Computed values

According to DFT-r2SCAN, substitutional tin (Sn_Ga) with additional hydrogen near the a-HfO2/a-InGa3Zn2O8 heterointerface (6.3 Å into the amorphous InGa3Zn2O8 from interface 1) (remark: one site in one model; shallow levels aren't counted) has a stable charge across the gap of amorphous InGa3Zn2O8 of 2 e.
At the TASK level, Si_Ga defect near the interface between amorphous Al2O3 and the amorphous InGa3Zn2O8 beneath it (2.0 Å into the amorphous InGa3Zn2O8 from interface 1) (remark: one site in one model; shallow levels aren't counted) shows a stable charge across the gap of amorphous InGa3Zn2O8 of 1 e.